Computed values

Q: What does DD-PBE0 on HSE06 geometries give for the cadmium interstitial (Cd_i) in diamond cubic Si [Fd-3m, no. 227] (charge +1, spin 1/2, about Td symmetry, nucleus: Si with 4 Si at 2.35 to 2.46 Å and 1 Cd at 2.80 Å, 2.8 Å from the atom with the most spin, mean of 6 alike) (remark: this charge is never the stable one; probably depends on the cell's size; the isotropic part lacks core polarization)?
A: The isotropic ²⁹Si hyperfine coupling a is -18.9 MHz and the axial ²⁹Si hyperfine coupling b (A∥ = a + 2b) is 0.18 MHz.

Task: estimate the PBEsol on HSE06 geometries result for the carbon-hydrogen pair (C_Si–H_i) in quartz (SiO2) [P3221, no. 154] (charge 0, spin 1/2, about C1 symmetry, nucleus: Si with 4 O at 1.61 to 1.65 Å, 2.66 Å from the atom with the most spin) (remark: this charge is never the stable one; the isotropic part lacks core polarization).
Answer: isotropic ²⁹Si hyperfine coupling a -12.0 MHz and axial ²⁹Si hyperfine coupling b (A∥ = a + 2b) -1.85 MHz

Q: What does DD-PBE0 on HSE06 geometries give for the germanium-vacancy pair (GeSi–VN) in β-Si3N4 (charge 0, spin 1/2, on the N site with 3 Si at a mean 1.73 Å, about Cs symmetry, nucleus: Si with 3 N at 1.71 to 1.73 Å, 3.25 Å from the atom with the most spin) (remark: the isotropic part lacks core polarization)?
A: The isotropic ²⁹Si hyperfine coupling a is -381 MHz and the axial ²⁹Si hyperfine coupling b (A∥ = a + 2b) is -28.4 MHz.

Q: What does hybrid DFT (HSE06) give for C on Si's site next to a vacancy of Si in zinc-blende SiGe [F-43m] (an ordered alloy, charge -1, spin 1/2, about Cs symmetry, nucleus: Si with 4 Ge at 2.39 to 2.45 Å, 2.42 Å from the atom with the most spin, mean of 2 alike) (remark: the ground state is unsure; may be spin-contaminated; the isotropic part lacks core polarization)?
A: The isotropic ²⁹Si hyperfine coupling a is -23.4 MHz and the axial ²⁹Si hyperfine coupling b (A∥ = a + 2b) is -4.75 MHz.

Task: estimate the PBEsol on HSE06 geometries result for the fluorine-vacancy pair (FC–VSi) in 4H-SiC (4H polytype, charge 0, spin 1/2, on the hexagonal site of C and the quasi-cubic site of Si, about C1 symmetry, nucleus: Si with 4 C at 1.83 to 1.90 Å, 1.83 Å from the atom with the most spin, the 3rd highest in isotropic coupling's size of 3 such) (remark: the isotropic part lacks core polarization).
Answer: isotropic ²⁹Si hyperfine coupling a 18.2 MHz and axial ²⁹Si hyperfine coupling b (A∥ = a + 2b) -1.02 MHz

Q: What does hybrid DFT (HSE06) give for the silicon vacancy (VSi) in zircon-type HfSiO4 (charge 0, spin 1, about C1 symmetry, nucleus: Si with 4 O at 1.62 to 1.64 Å, 3.08 Å from the atom with the most spin) (remark: a lower, rearranged state exists; the state is in doubt; the isotropic part lacks core polarization)?
A: The isotropic ²⁹Si hyperfine coupling a is 0.41 MHz and the axial ²⁹Si hyperfine coupling b (A∥ = a + 2b) is -0.41 MHz.